Simulation summary

## CuGaGeTe₄ (space group I-4)
HSE06 hybrid DFT results
theoretical lowest direct bandgap: 1.23 eV

## CaNb2O4 (space group Pbcm)
Boltzmann equation in r2SCAN results
proportion of the phonon thermal conductivity due to interband tunnelling at 300 K in r2SCAN: 1.34 %
κ_L,max/κ_L,min at 300 K (r2SCAN, BTE): 3.01
300 K lattice thermal conductivity (LTC) in the lowest-κ direction from r2SCAN Boltzmann transport calculations: 11.44 W/(m·K)
mean relative phonon linewidth at 300 K (r2SCAN): 0.6 %
directionally averaged lattice thermal conductivity κ_L at 300 K from the r2SCAN phonon BTE: 25.95 W/(m·K)

## CdSbP (space group C2)
Boltzmann equation in r2SCAN+rVV10 results
wave-like tunneling fraction of the lattice thermal conductivity at 300 K from the Boltzmann transport equation with r2SCAN: 2.21 %
κ_L,max/κ_L,min at 300 K (r2SCAN, BTE): 1.53
300 K lattice thermal conductivity (LTC) in the lowest-κ direction from r2SCAN Boltzmann transport calculations: 2.16 W/(m·K)
mean relative spectral width of the phonon modes at 300 K from Boltzmann transport theory at the r²SCAN level: 2.09 %
directionally averaged lattice thermal conductivity κ_L at 300 K from the r2SCAN phonon BTE: 2.57 W/(m·K)

## Ti2Sn3O10 (space group Cmm2)
r2SCAN meta-GGA results
optical dielectric constant calculated with r2SCAN: 5.02

## Ta₃W₂Mo₄ (space group I4/mmm)
r2SCAN+rVV10 results
elastic shear modulus: 114 GPa
E: 299 GPa

## La₃BiO₆ (space group R-3), temperature: 300
Boltzmann equation in PBEsol results
average lattice thermal conductivity at 300 K from the Boltzmann transport equation (PBEsol): 2.63 W/(m·K)
phonon thermal conductivity κ_ph in the direction where it is lowest, from the Boltzmann equation with the PBEsol functional at 300 K: 2.38 W/(m·K)
lattice thermal conductivity anisotropy κ_max/κ_min at 300 K (PBEsol, BTE): 1.16
mean relative phonon linewidth at 300 K (BTE, PBEsol): 4.82 %
κ_C/(κ_P + κ_C) at T = 300 K (PBEsol phonon BTE): 22.62 %

## SmMn₆Sn₄Ge₂ (space group P6/mmm), j: 0.6, double counting: fixed, bands: r2scan, kelvin: 600
r2SCAN+DMFT at 600 K with J = 0.6 eV and a fixed double counting results
resistivity change with the assumed scattering rate scaled by 0.1: 2 %
paramagnetic PF (DMFT, 600 K): 0.2 μW/(cm K²)
electronic thermal conductivity κ_e in the paramagnetic state at 600 K from DMFT: 6.5 W/(m·K)

## SrRhBi₂ (space group Cmcm)
r2SCAN meta-GGA results
magnetic moment per atom: 0.00 Bohr magnetons per atom